low quartz (silicon dioxide), Cu$_\text{i}$–Al$_\text{Si}$, charge +1, spin 1/2, about C1 symmetry, nucleus: O with 2 Si at 1.63 to 1.64 Å, 2.62 Å from the atom with the most spin
functional: PBEsol on HSE06 geometries
Fermi contact hyperfine coupling a$_{iso}$ of ¹⁷O: -14.6 MHz
¹⁷O anisotropic hfi parameter (A∥ − a)/2: -4.22 MHz
¹⁷O quadrupole coupling constant: -4.62 MHz
atomic spin population (Voronoi partitioning): 0.025 electrons